Calculated properties

gallium arsenide in F-43m, C_As substitutional defect at a 30° Shockley partial with Ga core, Burgers vector 1/6⟨112⟩, line along ⟨110⟩, glide plane (111), core structure: glide set, with its core atoms paired along the line, one defect per 16.0 Å of line by dielectric-dependent r2SCAN hybrid on r2SCAN geometries (remark: the same calculation in r2SCAN missed its lab check in Si; includes the potential of a charged line, which depends on the cell) => defect–dislocation binding energy at midgap EF, q = +1 at the core and q = -1 in the bulk, positive for attraction 0.26 eV
Si in Fd-3m, B on Si's site at the perfect screw dislocation, Burgers vector 1/2⟨110⟩, line along ⟨110⟩, core structure: glide set, reconstructed with a double period, one defect per 15.4 Å of line by DFT-r2SCAN (remark: this method missed its lab check) => binding energy to the dislocation in charge state -1 (positive = attractive) 0.07 eV
SiC in P63mc, Si vacancy at the threading edge (a-type) dislocation, 4H polytype, Burgers vector 1/3⟨11-20⟩, line along [0001], glide plane (1-100), lowest core structure found, one defect per 10.1 Å of line by HSE06 on r2SCAN geometries (remark: the same calculation in r2SCAN missed its lab check in Si; may not be converged with the cell's size; a better reconstructed core would probably bind less; a neighbour fills the vacancy at the core or in the bulk) => defect–dislocation binding energy at midgap EF, q = 0 at the core and q = +1 in the bulk, positive for attraction 6.01 eV, binding energy to the dislocation in charge state +1 (positive = attractive) 5.63 eV
iridium in Fm-3m, Mg_Ir at the 1/2⟨110⟩ edge dislocation, Burgers vector 1/2⟨110⟩, line along ⟨112⟩, glide plane (111), one defect per 9.4 Å of line by DFT-PBEsol (remark: the same calculation in r2SCAN missed its lab check in other metals) => segregation energy to the dislocation, sign chosen so that positive means attraction 0.77 eV
molybdenum in Im-3m, F interstitial at the 1/2⟨111⟩ edge dislocation, Burgers vector 1/2⟨111⟩, line along ⟨112⟩, glide plane (110), one defect per 7.7 Å of line by RPBE on PBEsol geometries (remark: the same calculation in r2SCAN missed its lab check in other metals) => segregation energy to the dislocation, sign chosen so that positive means attraction 2.84 eV
gallium nitride in P63mc, O_N at a c-type screw threading dislocation, Burgers vector [0001], line along [0001], lowest core structure found, one defect per 10.4 Å of line by DFT-r2SCAN (remark: this method missed its lab check in Si) => binding energy to the dislocation in charge state +1 (positive = attractive) 1.17 eV
tungsten in Im-3m, mixed 1/2⟨111⟩ dislocation (character angle 71°) with an O interstitial, Burgers vector 1/2⟨111⟩, line along ⟨111⟩, glide plane (110), one defect per 8.2 Å of line by r2SCAN on PBEsol geometries (remark: this method missed its lab check) => segregation energy to the dislocation, sign chosen so that positive means attraction 2.86 eV
Rh in Fm-3m, Ag on Rh's site at the 1/2⟨110⟩ edge dislocation, Burgers vector 1/2⟨110⟩, line along ⟨112⟩, glide plane (111), one defect per 9.3 Å of line by r2SCAN on PBEsol geometries (remark: this method missed its lab check in other metals) => segregation energy to the dislocation, sign chosen so that positive means attraction 0.55 eV
ruthenium in P63/mmc, hafnium solute on a ruthenium site at an edge ⟨a⟩ dislocation on the basal plane, Burgers vector 1/3⟨11-20⟩, line along ⟨1-100⟩, glide plane (0001), one defect per 9.3 Å of line by r2SCAN on PBEsol geometries (remark: this method missed its lab check in other metals) => segregation energy to the dislocation, sign chosen so that positive means attraction 1.97 eV